Calculated properties

C3 Ge3 Pb2 Si4 in #8 by PET-OMat-S (machine-learned potential) => K0 46 GPa
CdFeO2 in R-3m by MACE-MPA-0 (machine-learned potential) (remark: doubtful: it relaxed to a cell whose proportions differ from the given one's by over 8%) => K0 145 GPa